Computed values

compound & space group & system & theory & remark & result \\
\hline
YbPt & Pm$\bar{3}$m, #221 & +2.4% biaxial strain in the (111) plane, other dimensions held & AM05 & doubtful: the average over energy may be far from the value at the Fermi level itself, and can even change the other way & DOS within ~0.2 eV of E$_F$ 10.54 states/eV per atom \\
MnCo2Pb & Fm-3m & - & LDA & - & DOS within ~0.2 eV of E$_F$ 0.373 states/eV per atom; average Fermi velocity 5.108 10⁵ m/s; spin polarisation in the vicinity of the Fermi level 65.05 %; maximum atom-resolved spin moment 3.063 μ_B \\
Sn7Si & Cm & - & SCAN & - & DOS within ~0.2 eV of E$_F$ 0.064 states/eV per atom \\
Ca4Ni4AlCd & Pmmm & on the lattice of Ca4Pt4AlCd & r2SCAN & doubtful & DOS within ~0.2 eV of E$_F$ 0.518 states/eV per atom \\
Si$_3$Se$_4$ & C2/m, #12 & - & LDA & - & DOS within ~0.2 eV of E$_F$ 0.309 states/eV per atom \\
Sb2Ga2SSe5 & P-3m1 & - & LAK & - & DOS within ~0.2 eV of E$_F$ 0.113 states/eV per atom \\
La2InTe & Cmcm & - & HSE06 & - & DOS within ~0.2 eV of E$_F$ 0.470 states/eV per atom \\
rock-salt hafnium nitride & - & -1.2% uniaxial strain along [111] & TASK & - & DOS within ~0.2 eV of E$_F$ 0.280 states/eV per atom; average Fermi velocity 11.56 10⁵ m/s \\